Computed values

crystal	case	functional	remark	result
Rh (fcc) sigma-9 (221)[1-10] symmetric tilt boundary containing Al	one impurity atom per 0.87 nm²	r²SCAN	this method missed its lab check	segregation energy at the preferred site with respect to the substitutional position in bulk Rh (negative = exothermic) -0.09 eV
Ti at the Rh(111)/Ti-terminated TiN(111) coincidence interface	interfacial solute density of one atom per 1.00 nm², 16:13 surface cells in coincidence at 13.9°, TiN side strained by -0.4% and -0.4%	GGA-PBEsol	not checked against measurements; an idealized interface, with no sites tried inside the TiN	segregation energy at the preferred site with respect to the substitutional position in bulk Rh (negative = exothermic) 0.11 eV
interfacial Co in the Rh(111)/Ta-TaN(0001) coincidence interface (Ta-terminated TaN, WC structure type)	interfacial solute density of one atom per 1.00 nm², 16:13 surface cells in coincidence at 13.9°, TaN side strained by 1.5% and 1.5%	GGA-PBEsol	not checked against measurements; an idealized interface, with no sites tried inside the TaN	segregation energy at the preferred site with respect to the substitutional position in bulk Rh (negative = exothermic) -0.07 eV
F at the Rh(111)/3C-SiC(111) coincidence interface with Si-terminated SiC	interfacial solute density of one atom per 0.75 nm², 4:3 surface cells in coincidence at 30°, SiC side strained by 0.7% and 0.7%	GGA-PBEsol	not checked against measurements; an idealized interface, with no sites tried inside the SiC	segregation energy at the preferred site with respect to the substitutional position in bulk Rh (negative = exothermic) -2.12 eV
F segregant at the O-terminated Rh(111)/SiO2(0001) coincidence interface (SiO2 as α-quartz)	lowest-energy interstitial position, area per solute 0.81 nm², commensurate at 13:4 surface cells, twist angle of 13.9°, in-plane strains of -1.5% and -1.5% in SiO2	r²SCAN	not checked against measurements; an idealized interface, with no sites tried inside the SiO2; a lower, rearranged form isn't counted	E_seg vs. substitutional solute in bulk Rh (E_seg < 0: segregation favored) -2.91 eV
F at the coincidence-site interface formed by joining Rh(111) to Ti(0001)	solute coverage 1 atom per 1.00 nm², 16:13 coincidence cell, 13.9° rotation, Ti strained 1.6% and 1.6%	GGA-PBEsol	not checked against measurements; an idealized interface, with no sites tried inside the Ti; a lower structure may exist	segregation energy at the preferred site with respect to the substitutional position in bulk Rh (negative = exothermic) -4.65 eV
F impurity at the coincidence-matched Rh(111)/bilayer-graphene heterointerface	most stable interstitial site, one solute atom per 0.81 nm², matched at 13:16 surface cells, rotated by 13.9°, graphene strained by -1.6% and -1.6%	r²SCAN+rVV10	not checked against measurements; an idealized interface, with no sites tried inside the graphene	E_seg vs. substitutional solute in bulk Rh (E_seg < 0: segregation favored) -3.22 eV
Al at the Rh/β-Si3N4 coincidence phase boundary, (111) plane of Rh against (0001) plane of β-Si3N4	substituting on the most open Rh site, one solute atom per 1.56 nm², matched at 25:3 surface cells, rotated by 30°, Si3N4 strained by 2% and 2%	r²SCAN	not checked against measurements; an idealized interface, with no sites tried inside the Si3N4	E_seg vs. substitutional solute in bulk Rh (E_seg < 0: segregation favored) -0.21 eV
Ni at the coincidence interface of Rh(111) with Al-terminated α-Al2O3(0001)	substituting on the most open Rh site, one solute atom per 0.75 nm², matched at 3:1 surface cells, rotated by 30°, Al2O3 strained by -2.2% and -2.2%	r²SCAN	not checked against measurements; an idealized interface, with no sites tried inside the Al2O3; the cell's two interfaces act on each other across the thin layer; the host has moments that may be an artifact	E_seg vs. substitutional solute in bulk Rh (E_seg < 0: segregation favored) -0.07 eV